| Crystal | Symmetry | Theory | Remark | Result | expt. |
|---|---|---|---|---|---|
| monoclinic Ge5Si7C4 | Pm, #6 | HSE06 hybrid DFT | doubtful | calculated direct band gap 0.454 eV | - |
| rocksalt scandium antimonide | - | r2SCAN meta-GGA | - | a-axis lattice constant 5.882 Å; theoretical density 5.441 g/cm^3; mean distance to the closest neighbouring atom 2.941 Å; shortest Sc nearest-neighbor distance 2.941 Å | a = 5.86 Å (rock-salt) |